DFT results

At the GGA-PBEsol level, a neutral Cs interstitial in Cs2NaMnH6 [P-3m1] (60-atom cell, from the pure elements) shows a formation energy E_f of 0.98 eV.

According to rev-vdW-DF2, a neutral Se interstitial in PtSSe [P3m1] (36-atom cell, from the pure elements) has a formation energy E_f of 1.74 eV.

At the r2SCAN+rVV10 level, a neutral Te vacancy (site 3 of 4) in Sn3Ge3Se2Te4 [P1] (24-atom cell, from the pure elements) shows a formation energy E_f of 2.31 eV.

According to GGA-PBEsol, V_Al^{0} in CaCuZnAl [R3m] (32-atom supercell, elemental reference states) has a formation energy E_f of 1.78 eV.

According to r2SCAN+rVV10, W_i^{0} in CuInW2O8 [P2] (24-atom supercell, elemental reference states) has a formation energy E_f of 3.86 eV.

At the LDA level, a neutral As vacancy in AlB4N4As [I-4m2] (50-atom cell, from the pure elements) (remark: doubtful: it includes the strain energy of another functional's geometry) shows a formation energy E_f of -2.28 eV.

According to GGA-PBEsol, a neutral Sc interstitial in Sc2Se [P-3m1] (27-atom cell, Se-rich) (remark: doubtful: a label or description may not fit the structure that was computed) has a formation energy E_f of 3.16 eV.

At the PET-OMat-S (machine-learned potential) level, a neutral Ag vacancy in Rb2AgCoCl6 [Fm-3m] (40-atom cell, from the pure elements) shows a formation energy E_f of 0.46 eV.

At the GGA-PBEsol level, H_i^{0} in SrRuIrO6 [P312] (27-atom supercell, elemental reference states) shows a formation energy E_f of -0.78 eV.

At the r2SCAN+D3(BJ)-ATM level, V_Sb^{0} (site 2 of 2) in Ga3PSb2 [R3] (24-atom supercell, elemental reference states) (remark: doubtful) shows a formation energy E_f of 2.26 eV.

According to r²SCAN, Mg_Al^{0} (site 2 of 3) in Ca2MgAu3Al4 [P-4m2] (30-atom supercell, elemental reference states) has a formation energy E_f of 0.20 eV.

At the LDA level, V_Ga^{0} (8-fold site) in SrAu6Ga4 [P-6m2] (33-atom supercell, elemental reference states) (remark: doubtful: it includes the strain energy of another functional's geometry) shows a formation energy E_f of 1.76 eV.

At the r²SCAN level, V_Si^{0} in TiWSi [Pnma] (24-atom supercell, elemental reference states) shows a formation energy E_f of 3.76 eV.

At the HSE level, V_Ir^{0} in LaIrIn4 [Pmma] (24-atom supercell, elemental reference states) (remark: doubtful: it includes the strain energy of another functional's geometry) shows a formation energy E_f of 1.76 eV.

At the optPBE-vdW level, Cu_Zr^{0} in ZrCu4Zn [F-43m] (24-atom supercell, elemental reference states) shows a formation energy E_f of 1.48 eV.

According to PET-MAD-S 1.6 (machine-learned potential), Ag_Hf^{0} in HfAgZn [P-62m] (27-atom supercell, elemental reference states) has a formation energy E_f of 0.67 eV.

According to r²SCAN, a neutral Mg vacancy in MgPt6Sn [P4/mmm] (32-atom cell, from the pure elements) has a formation energy E_f of 3.56 eV.

At the HSE level, V_Ag^{0} in ZrAu6Ag [C2/m] (32-atom supercell, elemental reference states) (remark: doubtful: it includes the strain energy of another functional's geometry) shows a formation energy E_f of 0.96 eV.

According to r²SCAN, V_Br^{0} (next to 3 Fe) in MnFeBr4 [R-3m] (24-atom supercell, elemental reference states) (remark: doubtful: it includes the strain energy of another functional's geometry) has a formation energy E_f of 1.96 eV.

According to r2SCAN-L, a neutral Se vacancy (site 6 of 6) in MgCd2Se3 [Cm] (24-atom cell, from the pure elements) (remark: doubtful: it includes the strain energy of another functional's geometry) has a formation energy E_f of 2.90 eV.

According to SevenNet-l3i5 (machine-learned potential), Al_Sb^{0} (next to 1 Al and 3 Ga) in ordered Ga0.625Al0.375As0.75Sb0.25 [Pm] (32-atom supercell, elemental reference states) has a formation energy E_f of 1.20 eV.

According to r²SCAN, V_Ti^{0} in Ti2Co [I4/mcm] (24-atom host supercell, Co-rich regime) has a formation energy E_f of 2.12 eV.

According to optPBE-vdW, a neutral Au vacancy (site 1 of 3) in PdAu3 [Pmm2] (32-atom cell, Pd-rich) (remark: doubtful: it includes the strain energy of another functional's geometry) has a formation energy E_f of 0.28 eV.

According to GGA-PBEsol, Ca_Au^{0} in CaAuAl [Pnma] (24-atom supercell, elemental reference states) has a formation energy E_f of 3.43 eV.